Simulation summary

At the r²SCAN level, NiCu5Zn (Cm) shows an electronic DOS at the Fermi energy of 0.37 per eV per atom.

According to r2SCAN with spin–orbit coupling, BaAg2ZnF6 (P2_1/c, no. 14) has a VB spin splitting of 0.00 meV, a valence-band spin-splitting constant of 0.00 eV Å, a spin splitting ΔCB of 0.00 meV and a coefficient α of the linear-in-k spin splitting in the conduction band of 0.00 eV Å.

At the r2SCAN shifted to the HSE06 gap level, NaOsF6 (Fm-3m) shows a long-wavelength refractive index of 1.46, an electronic dielectric constant of 2.14, a RI at 589 nm of 1.48, a νd of 37, an energy at which direct absorption first reaches 1 per micrometre of 3.83 eV and a calculated onset–gap separation (E_onset − E_gap) of 0.17 eV.

At the HSE06 level, BiSF (Pnma) shows a calculated minimum direct energy gap of 2.80 eV, a calculated Eg (with SOC) of 2.18 eV and a calculated spin-orbit-corrected direct band-gap energy of 2.29 eV.

At the r²SCAN level, Sc2Ni12P7 (P-6) shows a shortest Ni–P distance of 2.14 Å and a shortest Sc–P distance of 2.77 Å.

According to r2SCAN+U shifted to the HSE06 gap, CdNiRhF6 (P-31c, no. 163) has a long-wavelength refractive index of 1.62, an electronic dielectric constant of 2.63, a RI at 589 nm of 1.64, a static electronic birefringence of 0.047, a birefringence Δn at 589 nm of 0.047 and a νd of 29.

At the r²SCAN level, BaInSn4 (Immm, no. 71) shows a worst-axis resistivity scaling figure of merit ρ0 × λ of 46.0 ×10⁻¹⁶ Ω m².

According to r²SCAN, Ba8Rh2Pd (C2/m, no. 12) has a shortest Ba–Rh distance of 2.74 Å and a shortest Ba–Pd distance of 3.15 Å.